gaseous MoCl3(OiPr) (name: trichloro(isopropoxo)molybdenum) was studied in ωB97X-D3(BJ), where its q<sub>Hirshfeld</sub>(Mo) equals 0.66 e, its lowest Cl Hirshfeld atomic charge equals -0.20 e, its maximum Hirshfeld partial charge among the Cl atoms equals -0.19 e, its total Hirshfeld charge of the OCH(CH₃)₂ fragment equals -0.05 e, its spin population (Hirshfeld) of the molybdenum atom equals 1.54 and its lowest Hirshfeld spin population among the chlorine atoms equals 0.11.
Within ωB97X-D3(BJ), gaseous Mo(Me-amd)2⁺ (quartet, cation of: bis(N,N'-dimethylacetamidinato)molybdenum) is found to have a q<sub>Hirshfeld</sub>(Mo) of 0.74 e, a Hirshfeld charge on each N,N'-dimethylacetamidinato ligand of 0.13 e, a spin population (Hirshfeld) of the molybdenum atom of 2.63 and a Hirshfeld spin population on each N,N'-dimethylacetamidinato ligand of 0.19.
gaseous Mo(NtBu)2(NMe2)2⁺ (doublet, cation of: bis(tert-butylimido)bis(dimethylamido)molybdenum) was studied in ωB97X-D3(BJ), where its q<sub>Hirshfeld</sub>(Mo) equals 0.76 e, its Hirshfeld charge on each tert-butylimido ligand equals -0.09 e, its lowest net charge (Hirshfeld) on an individual dimethylamide ligand equals 0.06 e, its most positive Hirshfeld partial charge on a single N(CH3)2 ligand equals 0.37 e, its spin population (Hirshfeld) of the molybdenum atom equals -0.11 and its lowest Hirshfeld spin population on one tert-butylimido ligand equals 0.01.
gaseous Mo(EtCp)(NO)⁻ (quartet, anion of: (ethylcyclopentadienyl)(nitrosyl)molybdenum) was studied in ωB97X-D3(BJ), where its q<sub>Hirshfeld</sub>(Mo) equals 0.13 e, its total Hirshfeld charge of the C2H5C5H4 fragment equals -0.49 e, its Hirshfeld charge on the nitrosyl ligand equals -0.64 e, its spin population (Hirshfeld) of the molybdenum atom equals 2.85, its Hirshfeld spin population on the ethylcyclopentadienyl ligand equals 0.35 and its Hirshfeld spin population on the nitrosyl ligand equals -0.19.
gaseous MoCp(NH2)2 (name: diamido(cyclopentadienyl)molybdenum) was studied in ωB97X-D3(BJ) (remark: a ground state's spin is unsure), where its q<sub>Hirshfeld</sub>(Mo) equals 0.53 e, its Hirshfeld partial charge on the cyclopentadienyl (Cp) ligand equals -0.08 e, its q<sub>Hirshfeld</sub> per amido ligand equals -0.22 e, its spin population (Hirshfeld) of the molybdenum atom equals 2.43, its Hirshfeld spin population on the Cp ligand equals 0.23 and its Hirshfeld spin population ρ<sub>s</sub> of each NH₂ ligand equals 0.17.
Within ωB97X-D3(BJ), gaseous MoCl2(NMe2)⁻ (quintet, anion of: dichloro(dimethylamido)molybdenum) is found to have a q<sub>Hirshfeld</sub>(Mo) of 0.31 e, a Hirshfeld charge per Cl atom of -0.45 e, a sum of Hirshfeld atomic charges in the dimethylamido ligand of -0.42 e, a spin population (Hirshfeld) of the molybdenum atom of 3.51, a Hirshfeld spin population ρ<sub>spin</sub> of each Cl of 0.14 and a Hirshfeld spin on the dimethylamide ligand of 0.21.
Within ωB97X-D3(BJ), gaseous MoCl5(AsH3) (name: (arsine)pentachloromolybdenum) is found to have a q<sub>Hirshfeld</sub>(Mo) of 0.58 e, a lowest Cl Hirshfeld atomic charge of -0.19 e, a maximum Hirshfeld partial charge among the Cl atoms of -0.09 e, a Hirshfeld charge on the arsine ligand of 0.26 e, a spin population (Hirshfeld) of the molybdenum atom of 0.82 and a lowest Hirshfeld spin population among the chlorine atoms of -0.01.
gaseous Mo(EtCp)(CO)2(NO)⁺ (doublet, cation of: dicarbonyl(ethylcyclopentadienyl)(nitrosyl)molybdenum) was studied in ωB97X-D3(BJ), where its q<sub>Hirshfeld</sub>(Mo) equals 0.48 e, its total Hirshfeld charge of the C2H5C5H4 fragment equals 0.29 e, its sum of the C and O Hirshfeld charges in each carbonyl ligand equals 0.13 e, its Hirshfeld charge on the nitrosyl ligand equals -0.03 e, its spin population (Hirshfeld) of the molybdenum atom equals 0.84 and its Hirshfeld spin population on the ethylcyclopentadienyl ligand equals 0.09.